Computed values

Ir_Ni× in intermetallic Y₂IrNi in P4/mmm (32-atom cell, μi = μi(pure element)) was studied in HSE06 (remark: doubtful: it includes the strain energy of another functional's geometry), where its formation energy E_f equals -1.0 eV.
Within r²SCAN+D3(BJ), V_S× (site 1 of 10) in titanium tin niobium sulfide (TiSn₃NbS₁₀) in P3m1 (45-atom cell, μi = μi(pure element)) is found to have a formation energy E_f of 2.0 eV.
Within PBEsol, a (110) slab of tungsten arsenide (W₅As₄) (with a thickness of about 14 Å) is found to have a D(E) averaged from about 0.2 eV below to about 0.2 eV above EF of 0.573 states/eV per atom.
Within SevenNet-l3i5+D3(BJ) (machine-learned potential), V_O× (3-fold site) in H3 Na1 O2 in Pbca (48-atom cell, μi = μi(pure element)) is found to have a formation energy E_f of 3.9 eV.
V_N× in Cl1 N2 Sr2 in C2/c (periodic cell with 30 atoms) was studied in SG4, where its D(E) averaged from about 0.4 eV below to about 0.4 eV above EF equals 0.389 states/eV per atom.
Within HSEsol, rubidium molybdenum selenide (Rb₃MoSe₄) in I4̄3m is found to have a net magnetization of 0.1 Bohr magnetons per atom.
A neutral Cr vacancy (site 3 of 3) in CsCr5S8 in C2/m (28-atom cell) was studied in r2SCAN (remark: not the ground state), where its average outward movement of the atoms coordinating the defect site equals 0.101 Å and its greatest distance moved by any host atom equals 0.253 Å.
Liᵢ× in cesium lithium zirconium fluoride (CsLiZrF₆) in P312 (periodic cell with 27 atoms) was studied in PBEsol, where its total magnetization of the cell equals 1 μB.
Within PBEsol, a (101̄0) slab of rubidium gold chloride (Rb₂AuCl) in R3̄m (5.4 Å thin film) is found to have a theoretical minimum direct band gap of 2.839 eV.
Within PBEsol, Al_Ga in intermetallic Y₅Ru₂Ga in Fmmm (1 of 4 replaced) is found to have a D(E) averaged from about 0.4 eV below to about 0.4 eV above EF of 0.783 states/eV per atom.
I substituting for Te (12-fold site) in Pd20Te7 in R-3 (1 in 14) was studied in LDA, where its D(E) averaged from about 0.4 eV below to about 0.4 eV above EF equals 0.461 states/eV per atom.
A (100) slab of intermetallic V₂Ni₃ in Cmcm (19.0 Å thin film) was studied in PBEsol, where its surface energy σ equals 3.0 J/m2.